r2SCAN+U predicts that Bi₂MnSnO₆ (space group R3) has an energy separation to the next valence band of the same spin of 0.13 eV.